DFT results

Al on the Hf site (AlHf) in trigonal Hf2CN4 (space group P-3m1) (equilibrated with the crystal's decomposition phases) was studied in r2SCAN with HSE06 band edges, where its E_form at the VBM (q = +1) equals 2.62 eV, its E_form at the VBM (q = 0) equals 2.77 eV and its E_form at the VBM (q = -1) equals 3.13 eV.
Cl on the O site (ClO) in orthorhombic SrCaC2O6 (space group Pmc21) (2b position, fractional coordinates 0.5, 0.15, 0.88, optimal growth conditions for forming the defect) was studied in r2SCAN with HSE06 band edges (remark: further charges may be stable), where its E_form at the VBM (q = +1) equals -0.20 eV, its E_form at the VBM (q = 0) equals 3.50 eV and its E_form at the VBM (q = -1) equals 7.27 eV.